r2SCAN with HSE06 band edges predicts that baddeleyite (ZrO2) has a p-type pinning energy E_pin(p) − E_VBM of 1.10 eV and an n-type doping limit (E_CBM − E_F) of -0.42 eV.
r2SCAN with HSE06 band edges predicts that Ca3TeO6 (P21/c) has a p-type pinning energy E_pin(p) − E_VBM of 1.00 eV and an n-type doping limit (E_CBM − E_F) of 1.45 eV.